hydroxylated α-cristobalite SiO2(101) with 4.9 single silanols per nm², reaction O-BEt2* + O3 → O-BEt(OOOEt)* (oxidant's insertion; following O-H* + BEt3 → O-BEt2* + C2H6; the grafted B is bonded to one O of the surface), 1.63 nm² cell by RPBE//r²SCAN+rVV10 (remark: not checked against measurements; a state may be no true minimum; an electron probably moves on adsorption; the surface has already gained unpaired spins) => pre-reaction adsorption energy, negative when bound -0.44 eV
Ge(100)-2×1 covered by SH and H (one each per dimer), same-side SH arrangement along the dimer row, reaction S-H* + AlMe3 → S-AlMe2* + CH4 (first ligand exchange), 1.28 nm² cell by HSE06-D3(BJ)//r²SCAN+rVV10 (remark: not checked against measurements) => pre-reaction adsorption energy, negative when bound -0.90 eV, reaction energy with both reactants and products at infinite separation -2.15 eV, energy of reaction from isolated reactants to isolated products, at the best site identified -2.20 eV, ΔE_rxn from the separated reactants to the adsorbed products, prior to desorption -2.34 eV, energy needed to release the adsorbed product into the gas phase 0.19 eV